Calculated properties

When gaseous GaCl2(NHtBu) (name: (tert-butylamido)dichlorogallium) is calculated with r2SCAN-D4//ωB97X-D3(BJ) (remark: not checked against measurements), the EA (adiabatic) is 1.28 eV and the anion VDE is 2.69 eV.

We ran r2SCAN with HSE06 band edges on the point defect Ta(i) in ferroelectric orthorhombic hafnium(IV) oxide (remark: a lower state may be missing; spin-orbit coupling matters here, and is left out; less sure for a partly filled d or f shell; an unsure finite-size correction; the host's gap may be too narrow) and found that its (5+/4+) thermodynamic transition level above the valence band edge is 2.67 eV, its (5+/4+) thermodynamic transition level below the conduction band edge is 3.42 eV, its (4+/3+) thermodynamic transition level above the valence band edge is 3.13 eV and its (4+/3+) thermodynamic transition level below the conduction band edge is 2.95 eV.

When Sm-doped tetragonal (P42/nmc) Hf0.5Zr0.5O2 with Sm on 12.5% of cation sites and compensating vacancies on 3.12% of O sites (stress-free, Hf14Zr14Sm4O62 SQS supercell, one configuration) is calculated with hybrid DFT (HSE06) (remark: the same calculation in r2SCAN+rVV10 missed its lab check; the tetragonal cell is distorted, and is tetragonal only on average; nearer to cubic than to tetragonal), the mean static relative permittivity at constant strain is 30.0, the lowest principal static κ at fixed strain is 25.7, the intermediate principal low-frequency dielectric constant at constant strain, ionic plus electronic is 30.0 and the largest principal static dielectric constant at fixed strain is 34.2.

When diffusion of the Cr(Ni)-v(Ni) complex in MnP-type nickel monosilicide (path: the lowest for long-range travel along one line) is calculated with RPBE (remark: a rival form or path lies close; not checked against measurements), the lowest principal value of the elastic dipole difference, saddle point minus orientation-averaged ground state (positive = expansive) is -5.6 eV, the intermediate principal component of the activation elastic dipole, saddle point minus orientation-averaged ground state (positive if it expands the crystal) is -0.1 eV and the largest eigenvalue of ΔPij = Pij(saddle) − ⟨Pij(ground state)⟩ averaged over orientations (positive for lattice expansion) is 15.6 eV.

We ran scalar-relativistic r2SCAN on an isolated neutral C–Xe atom pair (in the lowest electronic state located) and found that its HOMO energy at 0.15 Å is -1.54 eV, its HOMO energy at 0.2 Å is -4.57 eV, its HOMO energy at 0.25 Å is -5.16 eV, its HOMO energy at 0.3 Å is -4.30 eV, its HOMO energy at 0.35 Å is -2.46 eV and its HOMO energy at 0.4 Å is -3.28 eV.

When the reaction cyclo[C(C(CH)(CH3))CHCHC(CH3)CHCH]* + O* → cyclo[C(C(CH)(CH3))CHCHC(CH2)CHCH]* + OH* on Ru(10-11) is calculated with harmonic transition-state theory on rev-vdW-DF2 (remark: this method missed its lab check on barriers), the common logarithm of the rate constant of the forward reaction in s⁻¹ per site, at 200 °C and unit coverages is 2.9, the common logarithm of the rate constant of the forward reaction in s⁻¹ per site, at 300 °C and unit coverages is 4.6, the common logarithm of the rate constant of the forward reaction in s⁻¹ per site, at 400 °C and unit coverages is 5.8 and the log10 of the reverse rate constant in s⁻¹ at 300 °C, per site at unit coverages is 4.4.

We ran transition-state theory on optB88-vdW//r2SCAN+rVV10 on H2O adsorbed on a full inhibitor layer of bis(dimethylamino)dimethylsilane (bound by SiMe2(NMe2)2 + H* → SiC4H12N* + C2H7N; 1.8 per nm²) on a-Al2O3 (7.2 OH/nm²) (A = 1.11 nm² per cell) (remark: r2SCAN+rVV10 missed its lab check on layers' densities and losses; one patch of a glass that a learned potential made; the slab has a lower form) and found that its Arrhenius activation energy of molecular desorption at 250 °C is 0.66 eV, its log10 of the molecular desorption rate constant in s⁻¹ at 150 °C is 9.0, its log10 of the molecular desorption rate constant in s⁻¹ at 250 °C is 10.6, its log10 of the molecular desorption rate constant in s⁻¹ at 350 °C is 11.6 and its log10 of the molecular desorption rate constant in s⁻¹ at 450 °C is 12.3.

We ran transition-state theory on r2SCAN+rVV10 (no better than guessing on published processes) on the initial uptake of tricarbonyl(trimethylenemethane)ruthenium after the inhibitor 1,2,4-triazole (100 Pa; a full layer wherever it stays) on bare Ru(0001) versus amorphous SiO2 with 4.1 OH per nm² (precursor at 10 Pa) (remark: this method missed its lab check on sticking probabilities; first steps on ideal surfaces, not a film's selectivity; one patch of a glass that a learned potential made; the limits are for a further step that takes 1 s or no time; the reference surface relaxed to a lower form; the slab has a lower form; this approach missed its lab check on selectivity; uptake on Ru(0001) may be too high) and found that its lower bound on log10(r_uptake on Ru(0001) / r_uptake on SiO2) at 250 °C is 0.6, its lower bound on log10(r_uptake on Ru(0001) / r_uptake on SiO2) at 350 °C is -1.4, its upper bound on log10 of the uptake-rate ratio, Ru(0001) to SiO2, at 250 °C is 2.1 and its upper bound on log10 of the uptake-rate ratio, Ru(0001) to SiO2, at 350 °C is 4.4.

When an ordered monolayer of the thiol C11H22S (R-SH → RS* + ½ H2, R = undec-10-enyl) on bare W(110) (4.04 molecules per nm², 2 per cell) is calculated with optB88-vdW on rev-vdW-DF2 geometries (remark: this kind of calculation missed its lab check; such changes were mostly too negative; noisy by about 0.05 eV), the work function change upon coating is -1.72 eV.

We ran r2SCAN ΔSCF on r2SCAN+rVV10 geometries on an F atom (bonded to Ti) of intact adsorbed TiF4 on clean NiAl(110) surface (surface coverage 1.08 nm⁻²) (remark: not checked against measurements) and found that its chemical shift of the fluorine 1s binding energy relative to fluorine bonded to titanium in TiF4 vapour, corrected by adding the work function of the adsorbate-free surface is -3.74 eV, its F 1s initial-state shift vs. Ti-bound F in TiF4(g), adsorbate-free surface work function added is -0.87 eV and its final-state term of ΔBE(F 1s) vs. F bonded to Ti in gas-phase TiF4, after adding the work function Φ of the adsorbate-free surface is -2.87 eV.

We ran ωB97M-V//r2SCAN+rVV10 on the reaction O-H* + Ru(EtCp)2 → O-Ru(EtCp)* + EtCpH (Ru(EtCp)2 = bis(ethylcyclopentadienyl)ruthenium) at a full inhibitor layer of pivalic acid (bound by tBuCOOH + OH* → C5H9O2* + H2O; 2.8 per nm²) on a-SiO2 (4.1 OH/nm²) (A = 1.45 nm² per cell) (remark: not checked against measurements; one patch of a glass that a learned potential made; the slab has a lower form) and found that its ETS − E(separated reactants) is 2.73 eV, its barrier height measured from the adsorbed state is 3.54 eV, its E(adsorbed products) − E(separated reactants) is 1.94 eV and its reaction energy between isolated reactants and isolated products is 2.02 eV.

When the (553) facet of cubic Rh (elemental rhodium) (Fm-3m) (unreconstructed (111) vicinal) is calculated with r2SCAN+rVV10 on rescaled PBEsol geometries (remark: not checked against measurements; run without spin, though a magnetic state lies lower), the E_vac − EF is 4.95 eV. When Rh (fcc, Fm-3m) is measured, the work function is 4.8 eV (photoelectric).

We ran DD-PBE0 on HSE06 geometries on the point defect Li(Zn) in monoclinic InGaZnO4 (indium gallium zinc oxide) (P2/m) (Ga and Zn ordered in rows, charge 0, spin 1/2, about C1 symmetry, nucleus: Ga with 5 O at 1.87 to 2.12 Å, 1.91 Å from the atom with the most spin) and found that its atomic spin population (Voronoi partitioning) is -0.011 electrons.

When a short-circuited Au(111)/wurtzite Al0.67Sc0.33N(0001)/Au(111) capacitor (single-domain ordered alloy film of 8 cation planes, less abundant cation in zigzag chains, atomically sharp contacts to fcc gold strained to the film, first plane at the interface P points away from) is calculated with r2SCAN+rVV10 (remark: not checked against measurements; an electrode reconstructed), the mean Bader charge per cation in cation plane 1 is 2.24 e, the mean Bader charge per cation in cation plane 2 is 2.24 e, the mean Bader charge per cation in cation plane 3 is 2.24 e, the mean Bader charge per cation in cation plane 4 is 2.24 e, the mean Bader charge per cation in cation plane 5 is 2.24 e and the mean Bader charge per cation in cation plane 6 is 2.24 e.

We ran transition-state theory on optB88-vdW//r2SCAN+rVV10 on the reaction Ru(tmm)(CO)3 → Ru(tmm)(CO)2* + CO* (Ru(tmm)(CO)3 = tricarbonyl(trimethylenemethane)ruthenium) at a full inhibitor layer of ethanol (bound by EtOH → C2H5O* + ½ H2; 4.7 per nm²), less one molecule per cell, on clean Cu(111) surface (1.48 nm² slab cell, gas phase at 10 Pa) (remark: not checked against measurements; from a constrained structure, not a true saddle; the inhibitors move aside, over an unknown barrier; the product can fall back, so it assumes a further step that takes 1 s; the top may be a constrained point on the way into the layer; with estimated vibrations) and found that its log10 of the site-normalised net rate (s⁻¹) at 150 °C, parallel reactions not considered is -10.5, its log10 of the site-normalised net rate (s⁻¹) at 250 °C, parallel reactions not considered is -11.0 and its log10 of the site-normalised net rate (s⁻¹) at 350 °C, parallel reactions not considered is -11.3.

We ran HSE06 + Boltzmann transport with a constant mean free path on eta-Nb3Ni2Si (at the r2SCAN equilibrium geometry) (remark: the same calculation in r2SCAN missed its lab check; may not be converged) and found that its ordinary RH at 295 K (low-field limit, negative if electron-like) is -5.43 ×10⁻¹⁰ m³/C.